Calculated properties

r2SCAN predicts that AgZnAlTe$_{3}$ (silver zinc aluminum telluride) (P1) (remark: doubtful) has a harmonic mean of the directional hole effective masses of 0.647 m_0.

PBEsol gives WInTl$_{2}$O$_{3}$F$_{3}$ (R3) (remark: doubtful) a harmonic mean of the directional hole effective masses of 0.911 m_0.

r2SCAN gives ordered Ga$_{0.2}$Al$_{0.8}$N (Immm) a harmonic mean of the directional hole effective masses of 0.670 m_0.

r2SCAN gives SrCaIn2Al2Te4Se4 (P2) a harmonic mean of the directional hole effective masses of 0.746 m_0 and a SrCaIn$_{2}$Al$_{2}$Te$_{8}$–SrCaIn$_{2}$Al$_{2}$Se$_{8}$ mixing energy (P422 endmembers as reference) of 20.27 meV per atom.

r2SCAN+D4 predicts that Ba8CaSe3Te6 (P31m) has a harmonic mean of the directional hole effective masses of 0.479 m_0.

LDA predicts that ScInS$_{3}$ (scandium indium sulfide) (Cmc2$_{1}$) has a harmonic mean of the directional hole effective masses of 0.496 m_0.

r2SCAN gives Si5C3Sn2 (Cm) (remark: doubtful: the gap is so narrow that the bands may be inverted) a harmonic mean of the directional hole effective masses of 0.266 m_0.

r2SCAN+rVV10 predicts that BiCs$_{6}$SbTe$_{6}$ (R3m) has a harmonic mean of the directional hole effective masses of 1.326 m_0.

r2SCAN gives Cu2MoSe4 (I-42m) a harmonic mean of the directional hole effective masses of 0.729 m_0.

rVV10 predicts that a freestanding sheet of TeSe$_{2}$ (C2) (5L) has a harmonic mean of the directional hole effective masses of 0.274 m_0.

r2SCAN+D3(BJ) gives AgBO$_{2}$ (C2/c) a harmonic mean of the directional hole effective masses of 1.922 m_0.

r2SCAN predicts that MoBiF$_{6}$ (molybdenum bismuth fluoride) (R$\bar{3}$) (remark: doubtful) has a harmonic mean of the directional hole effective masses of 3.282 m_0.